[Ru(C2H3N3)2(OH)(H2O)3]2+ in water, octahedral, doublet, ligand bound by 2 ring N, protonated at ring N ×2; ligand, in any protonation state: 1,2,4-triazole by B3LYP-D4/C-PCM with no outer waters -> shortest bond length from Ru to the ligand's ring N 2.019 Å, longest bond length from Ru to the ligand's ring N 2.031 Å, Ru–OH distance 1.922 Å, min. Ru–water bond length 2.115 Å, largest Ru–O_w bond distance 2.146 Å